Simulation summary

Crystal	Space group	Functional	Remark	Highest zone-center phonon [cm⁻¹]
ordered KTa0.5Nb0.5O3	No. 225	PBEsol	without LO-TO splitting	900